DFT results

With r2SCAN+rVV10//rev-vdW-DF2, we obtain for the reaction (CH3)3CNH2* → (CH3)3CNH* + H* on Mo(110) precovered with 2.3 acac per nm² (1.75 nm² cell, acac: acetylacetonate) (remark: the same calculation in rev-vdW-DF2 missed its lab check on clean surfaces' barriers; the layer has a lower arrangement that the search missed; the barrier may be too high, as the path starts above the reactants' lowest state; the clean surface's cell may differ in width) an ETS(covered) − ETS(clean), both relative to the gas phase of 0.81 eV. Calculations on the reaction Rh(acac)(cod)* → Rh(cyclo[CCH2CH2CHCHCH2CH2CH])(acac)* + H* on Rh(211) precovered with 1.1 acac per nm² (1.78 nm² cell, acac: acetylacetonate, cod: 1,5-cyclooctadiene) with RPBE//rev-vdW-DF2 (remark: the clean surface was searched harder than the layer) yield an ETS(covered) − ETS(clean), both relative to the gas phase of 0.53 eV. Calculations on the reaction CH3CH2OH* + F* → CH3CH2O* + HF* on Ru(0001) precovered with 11.8 F per nm² (slab area 1.02 × 10⁻¹⁴ cm² per cell) with r2SCAN+rVV10//rev-vdW-DF2 (remark: the same calculation in rev-vdW-DF2 missed its lab check on clean surfaces' barriers; it binds differently on the clean surface) yield an ETS(covered) − ETS(clean), both relative to the gas phase of 1.45 eV. Calculations on the Ti(C6H6)2* → Ti(C6H6)* + C6H6* step on Si-terminated C54 TiSi2(111) at a N(CH3)2 pre-coverage of 3.9 nm⁻² (slab area 1.82 × 10⁻¹⁴ cm² per cell) with rev-vdW-DF2 (remark: this method missed its lab check on clean surfaces' barriers; the barrier may be too high, as the path starts above the reactants' lowest state; the layer rearranges into a higher form than its reference, and a lower one may exist; the search may have missed a lower arrangement of the layer; DFT didn't follow the whole path; it binds differently on the clean surface; the clean surface's value is doubtful) yield an ETS(covered) − ETS(clean), both relative to the gas phase of 1.85 eV. With rev-vdW-DF2, we obtain for the reaction Ir(C2H4)2(Cp)* → Ir(C2H4)(Cp)* + C2H4* on Ir(211) precovered with 1.6 (Cp) per nm² (slab area 1.82 × 10⁻¹⁴ cm² per cell) (remark: this method missed its lab check on clean surfaces' barriers; the clean surface was searched harder than the layer; the clean surface's value is doubtful) an ETS(covered) − ETS(clean), both relative to the gas phase of 2.10 eV.